Simulation summary

| compound | case | method | remark | electronic energy change of the reaction, ΔE [eV] | free energy change of the reaction at 200 °C, 1 bar of each gas [eV] | free energy change of the reaction at 300 °C, 1 bar of each gas [eV] | free energy change of the reaction at 400 °C, 1 bar of each gas [eV] |
|---|---|---|---|---|---|---|---|
| the reaction Ru(dmbd)(CO)3(g) + 5/4 CH3CH2OH(g) → Ru(s) + 5/4 dmbd(g) + 5/4 CH3CHO(g) + 3/2 CO2(g) | dmbd: 2,3-dimethylbutadiene | rev-vdW-DF2 | this method missed its lab check, putting depositions too far uphill | 0.13 | -1.10 | -1.33 | -1.56 |
| the reaction 2 Co(acac)2(g) + 9 Al(CH3)3(g) → Co2Al9(s) + 5/6 CH3CHCH2(g) + 21/2 C2H4(g) + 8 CO(g) + 31/2 CH4(g) | acac: acetylacetonate | optB88-vdW//rev-vdW-DF2 | this method missed its lab check, putting depositions too far uphill | 5.52 | -9.05 | -11.88 | -14.64 |
| overall ALD reaction Mo(CH2CHCHCH2)3(g) + 3 CH3CH2OH(g) → Mo(s) + 3 CH3CHO(g) + 6 C2H4(g) | - | r2SCAN+rVV10//rev-vdW-DF2 | this method missed its lab check, putting depositions too far uphill | 3.31 | -1.43 | -2.31 | -3.17 |
| reaction Ti(N(CH3)2)2Cl2(g) + 2 SiH3CH3(g) → TiSi2(s) + 2 CH3NCH2(g) + 2 H2(g) + 2 CH4(g) + 2 HCl(g) | - | rev-vdW-DF2 | this method missed its lab check, putting depositions too far uphill | 3.61 | 0.44 | -0.15 | -0.75 |